DFT results

AM05 predicts that B20 NiSi [P213] (remark: doubtful: it includes the strain energy of another functional's geometry) has an E_f of -0.54 eV per atom. Experiment gives NiSi (Pnma) a formation enthalpy of -89.6 kJ/mol, or -0.464 eV/atom (298 K).